First-principles data

Calculations on Pd5CoFe2 in P4/mmm (-0.75% biaxial strain in the (100) plane) with BLYP yield a net magnetic moment of 1.20 μB/atom.

With DFT-PBE, we obtain for delta′-NbN in P63/mmc (-3% biaxial strain in the (10-10) plane, other dimensions held) a density of states within about 0.2 eV of the Fermi level of 0.189 states/eV per atom and a mean Fermi velocity of 5.347 10⁵ m/s.

With DFT-PBE, we obtain for C-type Y2O3 (-1% biaxial strain in the (001) plane) an energy relative to the unstrained cell of 2.112 meV/atom and a mean in-plane stress, positive in tension of -2.143 GPa.

Calculations on Ti3Nb3Ga2 in Pmm2 with DFT-PBEsol yield a formation energy of -0.28 eV/atom.